DFT results

Ca3ZnAl3Ga2 (space group P-62m) by r2SCAN+D3(BJ) -> DOS within ~0.2 eV of EF 0.365 states/eV per atom
Pb2Ge3 (space group C2/m) by GGA-PBEsol -> DOS within ~0.2 eV of EF 0.170 states/eV per atom, G_Hill 20.38 GPa, E_Hill 53.13 GPa, ν (Hill average) 0.303, longitudinal wave velocity of the polycrystalline aggregate 3.186 km s⁻¹, transverse wave speed cT in a polycrystalline solid 1.693 km s⁻¹